Calculated properties

Formula, Space group, System, Functional, Remark, Result
Si2CN4, Aea2, Re on C's site, r2SCAN with HSE06 band edges, "spin-orbit coupling matters here, and is left out; less sure for a partly filled d or f shell; the host's gap may be too narrow", transition level above valence band (+2/+1) 0.85 eV; transition level below conduction band (+2/+1) 4.92 eV; transition level above valence band (+1/0) 2.23 eV; transition level below conduction band (+1/0) 3.55 eV; transition level above valence band (0/-1) 2.66 eV; transition level below conduction band (0/-1) 3.11 eV
Hf_Se point defect in suspended monolayer 2H-MoSe2, -, -, rev-vdW-DF2, such values missed their lab check, transition level above valence band (+1/0) -0.01 eV; transition level below conduction band (+1/0) 1.50 eV; transition level relative to the vacuum level (+1/0) -5.54 eV
monoclinic hafnium oxide, P21/c, "complex of niobium at the hafnium position and tin at the hafnium position, lowest formation energy configuration for each q", HSE06, its two charges lie on unlike sites or axes; not checked against measurements, transition level above valence band (0/-2) 4.48 eV; pressure coefficient of the transition level's height above the valence band (0/-2) 44 meV/GPa; pressure coefficient of the transition level's depth below the conduction band (0/-2) -43 meV/GPa
AlSb, F-43m, interstitial K, r2SCAN+rVV10 with HSE06 band edges + a hydrogenic model with r2SCAN's band mass, "a lower state may be missing; spin-orbit coupling matters here, and is left out", transition level above valence band (+1/0) 1.72 eV; transition level below conduction band (+1/0) 0.03 eV
vacancy of In beside an adatom of H in free-standing monolayer InSe, -, -, HSE06, such values missed their lab check, transition level above valence band (0/-1) 2.31 eV; transition level below conduction band (0/-1) -0.04 eV; transition level relative to the vacuum level (0/-1) -4.13 eV; transition level above valence band (-1/-2) 2.47 eV; transition level below conduction band (-1/-2) -0.20 eV; transition level relative to the vacuum level (-1/-2) -3.97 eV
rutile germanium dioxide, P42/mnm, gold interstitial defect, G0W0 from r2SCAN + r2SCAN relaxation energies, "a lower state may be missing; spin-orbit coupling matters here, and is left out; less sure for a partly filled d or f shell; an unsure finite-size correction; the host's gap may be too narrow; not converged with the cell's size; not checked against measurements", transition level above valence band (+4/+3) 0.15 eV; transition level above valence band (+3/+2) 1.26 eV
4H-silicon carbide, -, "complex of boron at the carbon position and a hydrogen interstitial defect, at the k site of C, total magnetic moment 1 μ_B for q = -1 and 0 μ_B for q = -2", r2SCAN, one charge is never the lowest (negative U); the pair isn't bound at some charges; this method missed its lab check, transition level above valence band (-1/-2) 1.93 eV; transition level below conduction band (-1/-2) 0.67 eV
GaAlSb2, P-4m2, "interstitial Mo, an ordered alloy", DD-RSH-CAM, "a lower state may be missing; spin-orbit coupling matters here, and is left out; less sure for a partly filled d or f shell; this method missed its lab check", transition level above valence band (+1/0) 0.54 eV; transition level below conduction band (+1/0) 0.62 eV
ordered Hf0.5Zr0.5O2, P21, "palladium interstitial defect, ordered alloy", DD-RSH-CAM, a lower state may be missing; less sure for a partly filled d or f shell; this method missed its lab check, transition level above valence band (+4/+2) 1.80 eV; transition level below conduction band (+4/+2) 4.92 eV; transition level above valence band (+2/+1) 3.06 eV; transition level below conduction band (+2/+1) 3.66 eV; transition level above valence band (+1/0) 3.77 eV; transition level below conduction band (+1/0) 2.95 eV
cubic ordered In0.25Al0.75As, P-43m, "potassium at the aluminum position, ordered alloy", HSE06, -, transition level above valence band (+1/0) 0.30 eV; transition level below conduction band (+1/0) 1.85 eV; transition level above valence band (0/-1) 0.76 eV; transition level below conduction band (0/-1) 1.40 eV; transition level above valence band (-1/-2) 1.07 eV; transition level below conduction band (-1/-2) 1.08 eV
tetragonal hafnium silicate, I41/amd, "complex of fluorine at the oxygen position and phosphorus at the silicon position, lowest formation energy configuration for each q", r2SCAN, not checked against measurements, transition level above valence band (0/-4) 5.35 eV; pressure coefficient of the transition level's height above the valence band (0/-4) 23 meV/GPa; pressure coefficient of the transition level's depth below the conduction band (0/-4) 2 meV/GPa
Mg3CdTe4, P-43m, "Si on Mg's site, an ordered alloy", DD-RSH-CAM, "spin-orbit coupling matters here, and is left out; a charge may not be stable", transition level above valence band (-1/-2) 3.21 eV; transition level below conduction band (-1/-2) 0.14 eV